Calculated properties

* Mg3SSe2 (space group Immm), (100) surface, 7.6 Å film: HSEsol conduction band minimum below the vacuum level 3.41 eV
* FrNbF6 (space group R-3), (11-20) surface, 12.2 Å film: GGA-PBEsol conduction band minimum below the vacuum level 3.90 eV
* LaOBr (100) (space group P4/nmm), 12.3 Å film: r²SCAN conduction band minimum below the vacuum level 1.49 eV
* Pb4SnS3Se2 (space group Cm), (010) surface, 4.2 Å film: vdW-DF-cx conduction band minimum below the vacuum level 3.15 eV
* Zn3SSeTe (space group Imm2), (100) surface, 4.0 Å film: r²SCAN+D3(BJ) conduction band minimum below the vacuum level 3.07 eV
* ReSeTe, V_Se⁰ center (site 1 of 2) in a sheet, 36-atom cell: GGA-PBEsol conduction band minimum below the vacuum level 4.26 eV
* Ca2CrN3 (space group P-1), (100) surface, 14.1 Å film: GGA-PBEsol conduction band minimum below the vacuum level 1.91 eV
* GaSiO₃ (101̄0) (space group P3̄1m), 8.1 Å film: HSEsol conduction band minimum below the vacuum level 3.74 eV
* CdPbAsP (010) (space group Cc), 4.3 Å film: GGA-PBEsol conduction band minimum below the vacuum level 4.37 eV
* ordered In₀.₅Ga₀.₅As₀.₅Sb₀.₅ (110) (space group P222₁), 17.3 Å film: HSE conduction band minimum below the vacuum level 4.02 eV
* ordered Hg₀.₄Zn₀.₆S₀.₄Te₀.₆ (010) (space group Imm2), 8.5 Å film: GGA-PBEsol conduction band minimum below the vacuum level 4.22 eV
* Mg₂ZnSSe₂ (100) (space group Cmc2₁), 18.5 Å film: DFT-LDA conduction band minimum below the vacuum level 3.83 eV
* CdZn3S3Se (space group Cm), (010) surface, 9.8 Å film: DFT-LDA conduction band minimum below the vacuum level 4.28 eV
* AuTlS2 (space group P4/mbm), (100) surface, 14.8 Å film: HISS+SOC conduction band minimum below the vacuum level 4.76 eV
* CsICl₆ (112̄0) (space group R3̄m), 20.0 Å film: HSEsol conduction band minimum below the vacuum level 4.65 eV
* Al₆AsSb₅ (100) (space group C2), 6.4 Å film: DFT-LDA conduction band minimum below the vacuum level 5.13 eV
* Rb2LiAlH6 (space group Fm-3m), (110) surface, 8.4 Å film: DFT-LDA conduction band minimum below the vacuum level 2.37 eV
* half-Heusler LiGaSi (110), 4.1 Å film: r²SCAN conduction band minimum below the vacuum level 3.33 eV
* ordered Si₀.₅Sn₀.₅ (001) (space group Pnnm), 10.6 Å film, hydrogen-capped: HSEsol conduction band minimum below the vacuum level 3.29 eV
* NiGaO₃ (110) (space group R3̄), 8.0 Å film: GGA-PBEsol conduction band minimum below the vacuum level 6.79 eV
* triclinic CuWO₄ (100) (space group P1̄), 4.6 Å film: GGA-PBEsol (remark: not the ground state) conduction band minimum below the vacuum level 4.97 eV
* LiNbO₂ (112̄0) (space group R3m), 10.1 Å film: r²SCAN conduction band minimum below the vacuum level 2.61 eV
* ThCrS₃ (100) (space group Pnma), 7.1 Å film: GGA-PBEsol (remark: not the ground state) conduction band minimum below the vacuum level 3.89 eV
* Bi₂Se₃ (100) (space group P2₁/m), 21.7 Å film: optB86b-vdW conduction band minimum below the vacuum level 4.71 eV